Relaxed structures from a DFT study of the reaction O-H* + Mn(iPr-amd)2 → O-Mn(iPr-amd)* + HiPr-amd (first ligand exchange; iPr-amd = N,N'-diisopropylacetamidinato) on hydroxylated monoclinic HfO2(-111), with 2.3 terminal OH and 2.3 bridging OH per nm²

They can include metastable forms and reference structures, such as a clean host or a free molecule. Learned potentials proposed many of the starting structures, and made any amorphous part.

A slab (C16H46Hf36MnN4O78, net moment 5 μB), relaxed in r2SCAN+rVV10 with the first 45 atoms held:
181
Lattice="11.8704 0 0 -4.9449 11.0328 0 0 0 30" pbc="T T F"
H 5.751 0.775 6.004
H 0.148 4.439 6
H 6.411 8.122 6.001
O 6.536 0.742 6.556
O 0.933 4.409 6.553
O 7.196 8.091 6.554
H 7.313 2.317 6.789
H 1.708 5.995 6.787
H -3.897 9.674 6.787
O 7.827 3.063 7.194
O 2.221 6.74 7.193
O -3.384 10.418 7.194
O 10.59 0.437 7.717
O 4.985 4.115 7.717
O -0.62 7.793 7.717
O 4.18 0.523 7.891
O -1.425 4.201 7.891
O 4.84 7.878 7.891
O 1.743 1.992 8.309
Hf 9.5 2.307 8.263
O 8.008 5.67 8.308
Hf 3.895 5.984 8.263
O 2.403 9.348 8.307
Hf -1.71 9.662 8.263
Hf 6.26 0.164 8.485
O 8.253 0.694 8.528
Hf 3.756 2.563 8.468
Hf 0.655 3.841 8.484
O 2.648 4.372 8.528
Hf -1.849 6.241 8.467
Hf 6.92 7.519 8.484
O -2.957 8.05 8.527
Hf 4.416 9.918 8.467
Hf 0.508 0.409 8.787
Hf 6.774 4.087 8.787
Hf 1.168 7.764 8.787
O 5.817 2.115 9.188
O 0.213 5.793 9.187
O 6.478 9.47 9.187
O -0.555 2.245 9.378
O 5.71 5.923 9.378
O 0.105 9.6 9.378
O 8.502 3.201 9.729
O 2.897 6.879 9.728
O -2.708 10.556 9.728
O 3.696 2.765 10.43
O -1.899 6.456 10.435
O 4.361 10.12 10.435
O 6.614 0.138 10.786
O 1.01 3.832 10.785
O 7.274 7.514 10.8
O 0.202 0.295 10.939
O 6.468 3.984 10.949
O 0.867 7.654 10.939
Hf 5.492 1.976 11.289
Hf -0.113 5.66 11.294
Hf 6.154 9.329 11.295
Hf -0.267 2.277 11.534
Hf 0.391 9.628 11.543
O 4.224 0.41 11.618
O -1.382 4.092 11.6
Hf 5.992 5.973 11.605
O 4.883 7.767 11.602
O 9.631 1.671 11.679
Hf 8.511 3.492 11.737
O 4.026 5.359 11.701
O -1.591 9.041 11.673
Hf -2.701 10.85 11.748
Hf 2.92 7.172 11.762
Hf 8.363 0.11 11.982
Hf 2.755 3.795 11.976
Hf -2.847 7.483 11.991
O 1.774 1.791 12.342
O 8.045 5.483 12.327
O 2.431 9.141 12.358
O 7.237 1.944 12.484
O 1.638 5.637 12.513
O -3.986 9.313 12.529
O 4.541 2.995 12.827
O -1.046 6.687 12.849
O 5.199 10.315 12.864
O -0.265 2.558 13.554
O 6.008 6.282 13.646
O 0.37 9.866 13.576
O 8.807 3.508 13.881
O -2.408 10.877 13.92
O 3.233 7.212 13.975
O 2.42 3.649 14.066
O -3.159 7.362 14.092
O 3.072 11.019 14.075
Hf 7.746 5.344 14.442
Hf 1.474 1.69 14.495
Hf 2.135 9.026 14.496
O 5.592 1.375 14.707
O 0.011 5.072 14.744
Hf 7.586 1.935 14.766
Hf 4.492 3.2 14.785
Hf 2.008 5.605 14.782
Hf -1.096 6.882 14.814
Hf -3.616 9.306 14.809
Hf 5.145 10.578 14.818
O 0.222 0.126 14.917
O 6.504 3.761 14.928
Hf -1.254 3.469 15.007
O 0.914 7.448 15.031
O 6.279 8.774 14.964
Hf -0.601 10.827 15.024
Hf 5.005 7.159 15.29
O 9.644 1.578 15.386
O 4.059 5.201 15.376
O -1.548 8.92 15.416
O -2.323 5.301 15.503
O 3.263 1.66 15.569
O 3.891 9.063 15.564
O 6.859 6.324 16.033
O 0.407 2.707 16.091
O 1.074 10.095 16.109
H 0.929 3.466 16.473
H 1.572 10.866 16.474
O 7.246 1.493 16.731
O 1.716 4.974 16.716
O -3.697 9.293 16.902
H 6.98 6.212 16.979
H 5.412 4.541 17.135
H 2.543 4.837 17.187
H -2.793 9.135 17.201
H 11.006 0.569 17.336
H 8.025 1.553 17.289
H 8.94 5.842 17.461
H -1.212 7.568 17.546
H -0.485 5.934 17.623
N 4.917 7.18 17.674
H 2.297 7.531 17.651
H 3.685 10.861 17.809
H 2.311 9.259 18.023
C -1.124 6.654 18.148
C 4.248 8.32 18.095
C 5.422 4.781 18.195
C 10.554 0.65 18.326
C 2.758 8.3 18.274
N 5.009 9.348 18.312
H 10.203 1.678 18.439
H 9.926 3.986 18.437
H 3.515 5.75 18.402
C -2.51 6.065 18.441
Mn 6.951 8.498 18.396
H 6.461 4.948 18.499
C 4.578 6.004 18.527
C 4.478 10.687 18.548
H 5.059 3.918 18.758
N 8.423 7.019 19.023
H 11.349 0.483 19.055
C 9.461 4.697 19.129
H -0.583 6.94 19.053
H 2.501 8.073 19.312
H 8.469 4.32 19.388
C 3.88 10.857 19.943
H -1.799 4.694 20.034
C 4.805 6.324 20.008
H 8.471 0.849 20.075
H 3.039 10.186 20.114
H 5.86 6.561 20.177
C -3.262 7.639 20.188
H 4.213 7.171 20.358
N 7.805 8.68 20.384
H 4.547 5.458 20.622
H 4.636 10.659 20.704
H 1.544 0.173 20.943
H -1.602 6.427 20.859
H 11.654 0.092 21.05
C -2.246 7.217 21.222
H -1.623 8.063 21.518
C -4.233 10.831 21.541
C -4.156 9.317 21.686
H 5.595 8.949 21.887
H -2.75 6.855 22.121
H -3.259 9.1 22.278
H 0.738 0.282 22.52
C 6.51 8.778 22.459
H 6.601 7.701 22.62
H 6.408 9.266 23.432

A slab (C16H46Hf36MnN4O78, net moment 5 μB), relaxed in r2SCAN+rVV10 with the first 45 atoms held:
181
Lattice="11.8704 0 0 -4.9449 11.0328 0 0 0 30" pbc="T T F"
H 5.751 0.775 6.004
H 0.148 4.439 6
H 6.411 8.122 6.001
O 6.536 0.742 6.556
O 0.933 4.409 6.553
O 7.196 8.091 6.554
H 7.313 2.317 6.789
H 1.708 5.995 6.787
H -3.897 9.674 6.787
O 7.827 3.063 7.194
O 2.221 6.74 7.193
O -3.384 10.418 7.194
O 10.59 0.437 7.717
O 4.985 4.115 7.717
O -0.62 7.793 7.717
O 4.18 0.523 7.891
O -1.425 4.201 7.891
O 4.84 7.878 7.891
O 1.743 1.992 8.309
Hf 9.5 2.307 8.263
O 8.008 5.67 8.308
Hf 3.895 5.984 8.263
O 2.403 9.348 8.307
Hf -1.71 9.662 8.263
Hf 6.26 0.164 8.485
O 8.253 0.694 8.528
Hf 3.756 2.563 8.468
Hf 0.655 3.841 8.484
O 2.648 4.372 8.528
Hf -1.849 6.241 8.467
Hf 6.92 7.519 8.484
O -2.957 8.05 8.527
Hf 4.416 9.918 8.467
Hf 0.508 0.409 8.787
Hf 6.774 4.087 8.787
Hf 1.168 7.764 8.787
O 5.817 2.115 9.188
O 0.213 5.793 9.187
O 6.478 9.47 9.187
O -0.555 2.245 9.378
O 5.71 5.923 9.378
O 0.105 9.6 9.378
O 8.502 3.201 9.729
O 2.897 6.879 9.728
O -2.708 10.556 9.728
O 3.7 2.769 10.434
O -1.907 6.458 10.441
O 4.359 10.119 10.431
O 6.613 0.149 10.782
O 1.008 3.827 10.789
O 7.279 7.493 10.787
O 0.205 0.301 10.937
O 6.475 3.982 10.939
O 0.865 7.654 10.941
Hf 5.487 1.973 11.293
Hf -0.124 5.663 11.302
Hf 6.164 9.326 11.291
Hf -0.264 2.277 11.541
Hf 6.001 5.956 11.543
Hf 0.39 9.635 11.55
O 4.222 0.412 11.615
O -1.381 4.092 11.615
O 4.887 7.767 11.616
O 9.626 1.684 11.675
Hf 8.512 3.497 11.748
O 4.021 5.357 11.678
Hf 2.908 7.17 11.746
O -1.577 9.033 11.691
Hf -2.703 10.835 11.764
Hf 8.362 0.121 11.971
Hf 2.756 3.794 11.983
Hf -2.852 7.484 12.021
O 2.431 9.148 12.347
O 1.775 1.787 12.357
O 8.042 5.476 12.368
O 7.231 1.953 12.497
O 1.629 5.628 12.508
O -3.973 9.298 12.486
O 4.554 3.001 12.847
O 5.218 10.361 12.832
O -1.059 6.675 12.873
O -0.272 2.539 13.571
O 5.995 6.222 13.577
O 0.392 9.923 13.581
O 8.803 3.509 13.907
O 3.207 7.194 13.909
O -2.408 10.877 13.954
O 2.433 3.66 14.079
O -3.182 7.344 14.14
O 3.093 11.029 14.066
Hf 1.479 1.675 14.504
Hf 7.748 5.353 14.506
Hf 2.127 9.039 14.483
O 5.602 1.396 14.777
Hf 7.591 1.93 14.787
Hf 4.501 3.21 14.807
O 0.009 5.067 14.788
Hf 1.998 5.603 14.792
Hf -1.103 6.883 14.849
O 6.259 8.75 14.78
Hf 5.168 10.576 14.781
O 0.237 0.11 15.01
Hf -1.257 3.46 15.031
O 6.512 3.778 15.001
Hf 5.007 7.148 15.019
O 0.926 7.446 15.011
Hf -3.61 9.281 14.953
Hf -0.604 10.818 15.07
O 9.667 1.57 15.415
O 4.078 5.249 15.406
O -1.479 8.911 15.384
O 3.916 9.033 15.519
O 3.266 1.678 15.573
O -2.35 5.296 15.558
O 0.418 2.709 16.1
O 6.689 6.392 16.12
O 1.125 10.068 16.097
H 0.951 3.447 16.493
H 7.216 7.106 16.535
H 1.642 10.83 16.465
O 7.347 1.368 16.744
O 1.79 4.988 16.738
O -3.802 8.918 16.853
H 8.198 1.349 17.194
H 2.639 4.91 17.182
H -1.434 7.071 17.215
H -0.101 5.841 17.417
H 4.957 9.557 17.431
H 1.9 1.659 17.755
H 0.878 7.983 17.816
H 2.954 8.366 17.826
C -0.726 6.591 17.904
H 4.301 7.219 17.922
H 6.845 8.869 18.072
H 4.344 1.782 18.325
C 3.832 8.085 18.406
C 0.112 7.689 18.546
C 4.825 9.24 18.468
Mn -2.765 9.305 18.485
H -1.367 6.087 18.633
H 1.679 9.772 18.649
H 6.167 0.446 18.746
H 3.504 10.922 18.72
C 2.248 1.918 18.752
H 2.257 3.007 18.842
N -0.78 8.8 18.794
N 6.161 8.807 18.847
N -1.421 10.925 18.751
C -0.403 10.071 18.881
C 3.621 1.32 19.019
C 1.01 10.481 19.129
C 4.352 10.472 19.233
H 10.102 0.175 19.278
H 3.501 7.754 19.39
H 1.53 1.523 19.479
H 1.439 6.312 19.563
C 0.795 7.161 19.807
C 6.667 8.654 20.082
N -3.907 8.736 20.228
H 1.222 10.462 20.202
H 1.401 7.933 20.286
H 4.031 10.247 20.251
C 4.047 1.656 20.45
H 0.048 6.828 20.53
H 4.045 2.739 20.594
H -2.129 6.777 20.631
H 5.044 1.291 20.691
H 4.696 8.299 20.876
H -1.369 9.2 21.147
H 3.341 1.218 21.158
H 8.17 6.218 21.209
C 5.723 8.354 21.215
C -2.862 6.883 21.431
C -3.317 8.337 21.511
H 5.979 7.393 21.664
C -2.171 9.265 21.883
H -2.516 10.298 21.933
H 5.795 9.112 21.996
H 7.804 8.418 22.304
H -2.402 6.563 22.368
H -1.77 8.987 22.861

A slab (C16H46Hf36MnN4O78, net moment 5 μB), relaxed in r2SCAN+rVV10 with the first 45 atoms held:
181
Lattice="11.8704 0 0 -4.9449 11.0328 0 0 0 30" pbc="T T F"
H 5.751 0.775 6.004
H 0.148 4.439 6
H 6.411 8.122 6.001
O 6.536 0.742 6.556
O 0.933 4.409 6.553
O 7.196 8.091 6.554
H 7.313 2.317 6.789
H 1.708 5.995 6.787
H -3.897 9.674 6.787
O 7.827 3.063 7.194
O 2.221 6.74 7.193
O -3.384 10.418 7.194
O 10.59 0.437 7.717
O 4.985 4.115 7.717
O -0.62 7.793 7.717
O 4.18 0.523 7.891
O -1.425 4.201 7.891
O 4.84 7.878 7.891
O 1.743 1.992 8.309
Hf 9.5 2.307 8.263
O 8.008 5.67 8.308
Hf 3.895 5.984 8.263
O 2.403 9.348 8.307
Hf -1.71 9.662 8.263
Hf 6.26 0.164 8.485
O 8.253 0.694 8.528
Hf 3.756 2.563 8.468
Hf 0.655 3.841 8.484
O 2.648 4.372 8.528
Hf -1.849 6.241 8.467
Hf 6.92 7.519 8.484
O -2.957 8.05 8.527
Hf 4.416 9.918 8.467
Hf 0.508 0.409 8.787
Hf 6.774 4.087 8.787
Hf 1.168 7.764 8.787
O 5.817 2.115 9.188
O 0.213 5.793 9.187
O 6.478 9.47 9.187
O -0.555 2.245 9.378
O 5.71 5.923 9.378
O 0.105 9.6 9.378
O 8.502 3.201 9.729
O 2.897 6.879 9.728
O -2.708 10.556 9.728
O 3.699 2.77 10.431
O -1.906 6.458 10.439
O 4.367 10.131 10.436
O 6.617 0.145 10.788
O 1.007 3.829 10.782
O 7.28 7.509 10.793
O 0.206 0.298 10.943
O 6.473 3.983 10.941
O 0.863 7.654 10.939
Hf 5.491 1.976 11.294
Hf -0.12 5.66 11.299
Hf 6.154 9.333 11.301
Hf -0.266 2.28 11.543
Hf 6.001 5.965 11.55
Hf 0.392 9.631 11.539
O 4.221 0.414 11.611
O -1.385 4.092 11.601
O 4.883 7.768 11.592
O 9.632 1.676 11.694
Hf 8.511 3.499 11.749
O 4.028 5.36 11.688
O -1.588 9.038 11.684
Hf 2.91 7.168 11.753
Hf -2.702 10.849 11.753
Hf 8.369 0.111 11.989
Hf 2.753 3.8 11.979
Hf -2.848 7.477 12.01
O 2.436 9.143 12.349
O 1.774 1.798 12.351
O 8.03 5.481 12.359
O 7.239 1.948 12.493
O 1.627 5.626 12.504
O -3.978 9.306 12.524
O 4.546 3.009 12.834
O -1.061 6.671 12.866
O 5.203 10.316 12.873
O -0.262 2.578 13.565
O 6.011 6.299 13.588
O 0.389 9.896 13.562
O 8.801 3.524 13.899
O 3.215 7.179 13.915
O -2.405 10.89 13.925
O 2.435 3.669 14.08
O -3.174 7.356 14.127
O 3.085 11.018 14.088
Hf 1.475 1.698 14.505
Hf 7.742 5.362 14.509
Hf 2.131 9.025 14.486
O 5.593 1.392 14.695
Hf 7.59 1.936 14.77
Hf 4.496 3.212 14.796
O 0.004 5.076 14.783
Hf 1.997 5.607 14.805
Hf -1.104 6.881 14.842
Hf -3.604 9.318 14.834
Hf 5.148 10.579 14.843
O 0.227 0.133 14.926
O 6.299 8.78 14.925
Hf -1.262 3.469 15.03
O 6.502 3.767 14.953
O 0.916 7.45 15.008
Hf -0.587 10.836 15.016
Hf 5.022 7.151 15.079
O 9.651 1.592 15.393
O 4.066 5.246 15.427
O -1.507 8.929 15.368
O -2.352 5.3 15.549
O 3.907 8.99 15.517
O 3.271 1.673 15.571
O 0.415 2.709 16.103
O 6.684 6.312 16.08
O 1.096 10.084 16.083
H 0.934 3.452 16.506
H 1.599 10.837 16.484
O 7.233 1.416 16.711
O 1.743 5.013 16.747
O -3.605 9.254 16.906
H 6.816 6.261 17.068
H 2.569 4.941 17.232
H -1.396 7.292 17.167
H -2.671 9.223 17.162
H 5.729 10.239 17.183
H 7.942 1.551 17.344
H 4.108 11.026 17.389
H -0.127 6.082 17.619
H 6.6 3.86 17.748
H 3.606 8.773 17.82
C -1.044 6.586 17.935
C 4.907 10.469 17.877
H 8.268 4.374 18.019
H -1.841 5.857 18.077
H 0.163 9.022 18.083
C 7.349 4.046 18.52
N 5.523 8.265 18.544
C 4.387 9.166 18.485
H 10.308 0.084 18.63
H 3.339 6.749 18.67
H 4.243 5.22 18.766
N 6.67 6.384 18.841
H 1.258 7.825 18.769
Mn 7.669 8.376 18.772
C 5.468 6.981 18.853
H 7.55 3.101 19.031
C 0.34 8.391 18.956
C 4.186 6.245 19.138
C -0.842 7.447 19.172
N -2.086 8.155 19.4
C 6.887 5.106 19.51
H 2.957 10.192 19.739
H 0.504 9.036 19.82
C 3.75 9.447 19.846
H 5.955 4.752 19.97
H -0.606 6.771 20.01
H 8.857 5.647 20.21
H 3.987 6.195 20.211
H 3.305 8.551 20.28
H 4.496 9.832 20.543
C 7.911 5.295 20.628
C -2.379 8.729 20.563
N -3.589 9.275 20.608
H 11.221 0.003 20.681
H 0.873 0.871 20.856
H 8.088 4.358 21.161
H 7.565 6.046 21.341
C 0.169 0.216 21.371
H -0.618 8.044 21.611
C -1.448 8.732 21.749
C -4.093 9.949 21.785
H 6.017 8.705 21.884
H -1.034 9.731 21.908
H -0.238 0.745 22.235
H -3.269 10.217 22.459
C 6.817 9.038 22.551
H -1.981 8.453 22.659
H 7.336 8.149 22.916
H 6.367 9.551 23.405

A slab (C16H46Hf36MnN4O78, net moment 5 μB), relaxed in r2SCAN+rVV10 with the first 45 atoms held:
181
Lattice="11.8704 0 0 -4.9449 11.0328 0 0 0 30" pbc="T T F"
H 5.751 0.775 6.004
H 0.148 4.439 6
H 6.411 8.122 6.001
O 6.536 0.742 6.556
O 0.933 4.409 6.553
O 7.196 8.091 6.554
H 7.313 2.317 6.789
H 1.708 5.995 6.787
H -3.897 9.674 6.787
O 7.827 3.063 7.194
O 2.221 6.74 7.193
O -3.384 10.418 7.194
O 10.59 0.437 7.717
O 4.985 4.115 7.717
O -0.62 7.793 7.717
O 4.18 0.523 7.891
O -1.425 4.201 7.891
O 4.84 7.878 7.891
O 1.743 1.992 8.309
Hf 9.5 2.307 8.263
O 8.008 5.67 8.308
Hf 3.895 5.984 8.263
O 2.403 9.348 8.307
Hf -1.71 9.662 8.263
Hf 6.26 0.164 8.485
O 8.253 0.694 8.528
Hf 3.756 2.563 8.468
Hf 0.655 3.841 8.484
O 2.648 4.372 8.528
Hf -1.849 6.241 8.467
Hf 6.92 7.519 8.484
O -2.957 8.05 8.527
Hf 4.416 9.918 8.467
Hf 0.508 0.409 8.787
Hf 6.774 4.087 8.787
Hf 1.168 7.764 8.787
O 5.817 2.116 9.188
O 0.213 5.793 9.187
O 6.478 9.47 9.187
O -0.556 2.245 9.378
O 5.71 5.923 9.378
O 0.104 9.6 9.378
O 8.502 3.201 9.728
O 2.897 6.879 9.728
O -2.708 10.556 9.728
O 3.705 2.778 10.436
O -1.904 6.443 10.434
O 4.356 10.12 10.429
O 6.615 0.155 10.784
O 1.008 3.837 10.8
O 7.274 7.493 10.785
O 0.203 0.306 10.948
O 6.472 3.977 10.939
O 0.863 7.65 10.939
Hf 5.492 1.983 11.295
Hf -0.111 5.652 11.295
Hf 6.153 9.331 11.289
Hf 5.996 5.95 11.544
Hf 0.393 9.633 11.535
O 4.224 0.415 11.599
Hf -0.274 2.295 11.605
O -1.383 4.089 11.602
O 4.885 7.765 11.617
O 9.63 1.681 11.701
O 4.014 5.363 11.674
Hf 2.904 7.173 11.749
O -1.579 9.026 11.68
Hf -2.7 10.847 11.736
Hf 8.525 3.494 11.763
Hf 8.36 0.117 11.976
Hf 2.758 3.805 11.992
Hf -2.848 7.465 11.981
O 1.78 1.805 12.327
O 2.433 9.146 12.342
O 8.035 5.463 12.358
O 7.243 1.959 12.513
O 1.619 5.636 12.529
O -3.974 9.299 12.484
O 4.56 3.009 12.85
O 5.201 10.349 12.828
O -1.066 6.637 12.862
O -0.257 2.601 13.645
O 5.975 6.19 13.577
O 0.396 9.916 13.554
O 3.198 7.2 13.92
O -2.402 10.863 13.88
O 8.838 3.535 13.975
O 2.447 3.685 14.091
O -3.193 7.341 14.073
O 3.08 11.005 14.067
Hf 1.481 1.666 14.442
Hf 7.741 5.349 14.497
Hf 2.133 9.046 14.496
O 5.616 1.395 14.747
O 6.253 8.731 14.711
Hf 7.614 1.928 14.782
Hf 4.509 3.205 14.815
Hf 1.988 5.629 14.808
Hf -1.12 6.9 14.816
Hf -3.624 9.29 14.766
Hf 5.152 10.556 14.785
O 0.239 0.082 14.929
O 0.882 7.482 14.916
O 6.518 3.771 15.03
O 0.012 5.097 14.959
Hf 5.004 7.149 15.026
Hf -0.594 10.825 15.007
Hf -1.26 3.483 15.289
O 9.664 1.523 15.376
O 4.055 5.243 15.418
O -1.563 8.933 15.384
O 3.281 1.623 15.503
O -2.375 5.386 15.565
O 3.923 9.016 15.57
O 0.593 2.648 16.029
O 6.68 6.416 16.11
O 1.066 10.062 16.093
H 7.181 7.185 16.475
H 1.587 10.82 16.477
O 7.323 1.299 16.717
O -3.951 8.84 16.73
O 1.898 5.619 16.901
H 0.727 2.564 16.976
H 11.035 0.866 17.129
H 8.15 1.166 17.189
H 2.799 5.46 17.207
H -3.159 8.887 17.272
H -0.348 8.006 17.387
H 2.666 2.187 17.454
H 4.396 3.909 17.538
H 5.106 2.266 17.591
H 7.905 3.836 17.63
N -1.342 3.509 17.668
H -2.663 7.166 17.927
C 4.48 2.987 18.13
C -2.027 4.636 18.1
H 7.892 5.552 18.056
C 11.053 1.109 18.187
C 8.354 4.592 18.277
N -1.281 5.671 18.337
H 3.66 0.329 18.424
H 9.144 2.068 18.406
C 3.092 2.407 18.431
Mn 0.676 4.842 18.406
C -0.744 8.022 18.404
H 0.223 1.281 18.481
C 10.207 2.329 18.524
C -1.839 6.988 18.63
H -1.113 9.033 18.593
H 10.698 0.248 18.757
H 5.036 3.256 19.031
N 2.163 3.365 19.021
C 3.192 1.037 19.117
H 0.093 7.838 19.079
H 8.101 4.327 19.307
H 2.2 0.658 19.369
H 3.798 1.033 20.024
C 10.441 2.65 20.004
C -2.391 7.086 20.05
H -0.374 2.885 20.17
C 2.374 4 20.172
H 8.655 6.392 20.215
H -2.756 8.097 20.243
H 9.851 3.496 20.358
N 1.576 5.046 20.374
H 10.186 1.784 20.619
H 4.014 2.762 20.846
H -1.607 6.862 20.774
H 2.154 7.604 20.866
H 0.409 7.454 21.087
C 3.416 3.596 21.187
H 4.083 4.432 21.407
C 1.377 7.203 21.519
C 1.527 5.695 21.673
H -0.561 5.243 21.999
H 2.938 3.309 22.126
H 2.465 5.526 22.215
C 0.392 5.115 22.518
H 1.447 7.698 22.49
H 0.536 4.045 22.681
H 0.326 5.607 23.492

A slab (C8H28Hf36MnN2O78, net moment 5 μB), relaxed in r2SCAN+rVV10 with the first 45 atoms held:
153
Lattice="11.8704 0 0 -4.9449 11.0328 0 0 0 30" pbc="T T F"
H 5.751 0.775 6.004
H 0.148 4.439 6
H 6.411 8.122 6.001
O 6.536 0.742 6.556
O 0.933 4.409 6.553
O 7.196 8.091 6.554
H 7.313 2.317 6.789
H 1.708 5.995 6.787
H -3.897 9.674 6.787
O 7.827 3.063 7.194
O 2.221 6.74 7.193
O -3.384 10.418 7.194
O 10.59 0.437 7.717
O 4.985 4.115 7.717
O -0.62 7.793 7.717
O 4.18 0.523 7.891
O -1.425 4.201 7.891
O 4.84 7.878 7.891
O 1.743 1.992 8.309
Hf 9.5 2.307 8.263
O 8.008 5.67 8.308
Hf 3.895 5.984 8.263
O 2.403 9.348 8.307
Hf -1.71 9.662 8.263
Hf 6.26 0.164 8.485
O 8.253 0.694 8.528
Hf 3.756 2.563 8.468
Hf 0.655 3.841 8.484
O 2.648 4.372 8.528
Hf -1.849 6.241 8.467
Hf 6.92 7.519 8.484
O -2.957 8.05 8.527
Hf 4.416 9.918 8.467
Hf 0.508 0.409 8.787
Hf 6.774 4.087 8.787
Hf 1.168 7.764 8.787
O 5.817 2.115 9.188
O 0.213 5.793 9.187
O 6.478 9.47 9.187
O -0.555 2.245 9.378
O 5.71 5.923 9.378
O 0.105 9.6 9.378
O 8.502 3.201 9.729
O 2.897 6.879 9.728
O -2.708 10.556 9.728
O 3.697 2.763 10.431
O -1.905 6.447 10.434
O 4.364 10.122 10.434
O 6.615 0.143 10.789
O 1.008 3.828 10.784
O 7.275 7.516 10.795
O 0.205 0.294 10.94
O 6.469 3.982 10.946
O 0.864 7.652 10.938
Hf 5.495 1.979 11.292
Hf -0.112 5.655 11.291
Hf 6.152 9.328 11.289
Hf -0.271 2.277 11.542
Hf 0.389 9.626 11.54
O 4.224 0.411 11.611
O -1.382 4.092 11.609
Hf 5.994 5.965 11.592
O 4.882 7.768 11.597
O 9.627 1.677 11.685
O 4.022 5.354 11.686
O -1.596 9.038 11.677
Hf -2.697 10.854 11.745
Hf 8.507 3.508 11.757
Hf 2.919 7.168 11.761
Hf 8.363 0.117 11.979
Hf 2.756 3.793 11.975
Hf -2.852 7.466 11.987
O 1.77 1.793 12.347
O 8.032 5.487 12.351
O 2.432 9.14 12.353
O 7.236 1.954 12.497
O 1.633 5.63 12.504
O -3.986 9.311 12.542
O 4.547 2.997 12.836
O -1.054 6.683 12.84
O 5.217 10.324 12.856
O -0.278 2.543 13.568
O 5.965 6.258 13.616
O 0.372 9.872 13.57
O 8.808 3.516 13.917
O -2.392 10.885 13.913
O 3.214 7.188 13.963
O 2.421 3.653 14.067
O -3.161 7.363 14.093
O 3.083 11.025 14.058
Hf 1.474 1.699 14.502
Hf 7.69 5.388 14.534
Hf 2.135 9.021 14.49
O 5.601 1.377 14.731
O -0.009 5.067 14.716
Hf 7.596 1.924 14.78
Hf 4.496 3.202 14.797
Hf 1.991 5.601 14.778
Hf -1.107 6.875 14.801
Hf -3.6 9.312 14.761
Hf 5.16 10.583 14.804
O 0.251 0.117 14.951
Hf -1.266 3.475 15.024
O 6.504 3.74 14.995
O 0.9 7.442 15.019
O 6.299 8.782 14.995
Hf -0.584 10.825 15.026
Hf 5.003 7.124 15.262
O 9.664 1.565 15.418
O 4.044 5.187 15.429
O -1.552 8.929 15.429
O 3.907 9.065 15.513
O 3.267 1.663 15.578
O -2.326 5.342 15.58
O 6.766 6.331 16.033
O 0.413 2.715 16.092
O 1.082 10.065 16.093
H 0.927 3.482 16.473
H 1.608 10.822 16.47
O 7.317 1.301 16.72
O 1.686 4.984 16.712
O -3.674 9.066 16.9
H 2.535 4.852 17.141
H 8.142 1.255 17.21
H -2.745 9.041 17.16
Mn 7.065 7.583 17.54
H 2.102 7.617 17.555
H 4.047 9.291 17.618
N 4.84 7.402 17.69
H 6.619 3.652 17.893
H 8.191 4.445 17.943
C 3.975 8.457 18.312
C 2.485 8.132 18.437
C 5.105 6.332 18.542
H 1.924 9.063 18.535
C 7.407 3.999 18.562
H 4.216 4.401 18.674
H 3.049 5.734 18.734
N 6.356 6.174 18.85
H 7.818 3.131 19.082
C 4.033 5.412 19.052
H 2.264 7.523 19.316
C 6.892 5.025 19.566
H 5.588 9.215 19.564
C 4.54 8.912 19.654
H 8.806 5.961 19.896
H 3.971 9.766 20.027
H 4.048 5.35 20.143
H 6.106 4.564 20.176
H 4.483 8.122 20.408
C 8.003 5.51 20.487
H 8.425 4.677 21.051
H 7.634 6.257 21.191
